Computed values

According to G0W0 from HSE06, potassium palladium carbide (K₂PdC₂) (#164) (start: HSE06) has an E_g^dir − E_g (HSE06+G0W0) of 0.03 eV. According to G0W0 from HSE06, potassium palladium hydride (K₂PdH₄) (#139) (start: HSE06) has an E_g^dir − E_g (HSE06+G0W0) of 0.00 eV.